r2SCAN predicts that CaMo2B6 (Immm, no. 71) has a spectral reflectance R(λ) at 450 nm of 42 %, a spectral reflectance R(λ) at 550 nm of 46 %, a spectral reflectance R(λ) at 633 nm of 50 % and a spectral reflectance R(λ) at 650 nm of 50 %.
r2SCAN predicts that ScB2C (Pbam, no. 55) has a spectral reflectance R(λ) at 450 nm of 30 %, a spectral reflectance R(λ) at 550 nm of 35 %, a spectral reflectance R(λ) at 633 nm of 40 % and a spectral reflectance R(λ) at 650 nm of 41 %.